According to r²SCAN+SOC, VCrFe2 in F-43m (remark: doubtful) has a calculated band gap of 0.00 eV.